r2SCAN run on Co3LaNi2 (P6/mmm, #191) finished: total magnetic moment per atom = 0.85 μB per atom
r2SCAN+U run on Fe2Li2NpO6 (C2/m, #12) finished: total magnetic moment per atom = 0.00 μB per atom
r2SCAN+rVV10 run on Ag2Te4Tl2U (C2/m, #12) finished: total magnetic moment per atom = 0.00 μB per atom
r2SCAN+rVV10 run on PSr3 (Pnma, #62) finished: total magnetic moment per atom = 0.25 μB per atom
r2SCAN run on AuTiZn4 (P6/mmm, #191) finished: total magnetic moment per atom = 0.00 μB per atom
r2SCAN+U+rVV10 run on Ag6Cl12Mn (R-3, #148) finished: total magnetic moment per atom = 0.06 μB per atom
r2SCAN+U run on CeO6V2Zr (R3, #146) finished: total magnetic moment per atom = 0.00 μB per atom
r2SCAN+U+rVV10 run on K3MgMn2Cl9 (P-3m1) finished: total magnetic moment per atom = 0.00 μB per atom
r2SCAN+rVV10 run on K8O6Pa (R-3, #148) finished: total magnetic moment per atom = 0.00 μB per atom
r2SCAN+U run on CrLaMoO6 (P-31c, #163) finished: total magnetic moment per atom = 0.33 μB per atom
r2SCAN run on Cr2O8PaRb (C2/m, #12) finished: total magnetic moment per atom = 0.17 μB per atom
r2SCAN+U+rVV10 run on Cl6CsMnPu (P312, #149) finished: total magnetic moment per atom = 0.00 μB per atom
r2SCAN run on FeRuIr3 (C2/m) finished: total magnetic moment per atom = 0.00 μB per atom
r2SCAN run on Sr2CePaO6 (P21/c) finished: total magnetic moment per atom = 0.10 μB per atom
r2SCAN run on CuMnPtZn (F-43m, #216) finished: total magnetic moment per atom = 0.00 μB per atom
r2SCAN run on Co3Pd4 (C2/m, #12) finished: total magnetic moment per atom = 1.07 μB per atom
r2SCAN run on Pt9RhZn2 (P4/mmm, #123) finished: total magnetic moment per atom = 0.00 μB per atom
r2SCAN run on Ca3La2Y2 (Cmmm, #65) finished: total magnetic moment per atom = 0.04 μB per atom
r2SCAN+rVV10 run on C10H8CaCuO11 (C2/c, #15) finished: total magnetic moment per atom = 0.03 μB per atom
r2SCAN+rVV10 run on PaRb2S3 (C2/m, #12) finished: total magnetic moment per atom = 0.00 μB per atom
r2SCAN+rVV10 run on Cr4MnTe8 (R-3m, #166) finished: total magnetic moment per atom = 1.21 μB per atom
r2SCAN+rVV10 run on PaRb2S6U2 (C2/m, #12) finished: total magnetic moment per atom = 0.64 μB per atom
r2SCAN run on BaLiN4Pu2 (Cmcm, #63) finished: total magnetic moment per atom = 0.88 μB per atom
r2SCAN run on NiSb2Ti2 (P6_3/mmc, #194) finished: total magnetic moment per atom = 0.00 μB per atom